First-principles data

Crystal	Space group	System	Method	Remark	Result
TiAs2O7	#15	point defect As_i	r²SCAN with HSE06 band edges	further charges may be stable	ZPL (h⁺ capture at q = +1) 2.37 eV; reorganization energy for hole capture by the q = +1 defect 1.48 eV; average vibrational quantum for hole capture by a center of charge +1 45 meV; lower bound on the electron–phonon coupling strength (Huang–Rhys S) for hole capture at defect charge +1 33.1; classical barrier height E_b for nonradiative h⁺ capture at q = +1 0.13 eV; luminescence band maximum for radiative capture of a hole by the defect with charge +1 0.89 eV
Ga2GeTe	#122	point defect B_Ge	r²SCAN+rVV10 with HSE06 band edges	-	(0/-) acceptor level above the valence band 0.01 eV; (0/-) acceptor level below the conduction band 1.12 eV
BaCuSi2P3	#11	point defect Se_P, 4f site at (0.38, 0.55, 0.25)	r²SCAN with HSE06 band edges	further charges may be stable	(+/-) transition level above the valence band 1.00 eV; (+/-) transition level below the conduction band 0.14 eV
PdPoBr2	#11	-	r²SCAN+rVV10	-	formation energy relative to the convex hull 0.0 meV/atom; cohesion energy 2.92 eV/atom; volumetric mass density 7.27 g/cm^3; energy of formation including the spin-orbit interaction -0.413 eV/atom